First-principles data

Compound, Space group, Case, Functional, Remark, QTAIM charge of the Gd atom with the defect in the +2 charge state [e]
cubic O3Sc2, Ia-3, "Gd substituting for Sc, on the 24d site with 6 O neighbours at a mean 2.12 Å", r²SCAN, this charge state isn't settled, 2.14